DFT results

1. low-density a-InGaZnO4 (ρ = 5.24 g/cm³), O atom (bonded to 1 In and 2 Ga; 3.86 Å from the defect) at interstitial H (charge -1; as H on metal; nearest metals In at 1.8 Å, Zn at 2.0 Å, Zn at 2.4 Å, Zn at 2.5 Å and In at 3.2 Å): DFT-r2SCAN (remark: not checked against measurements; a learned potential made the glass; usually not the lowest form at this charge; without the cell's charged background, about 0.2 eV higher per unit of positive charge; with the core hole its sign may differ) O 1s binding energy shift without final-state effects, relative to the O average in the defect-free film 0.13 eV, initial-state O 1s core-level binding energy shift relative to the same atom in the defect-free structure -0.12 eV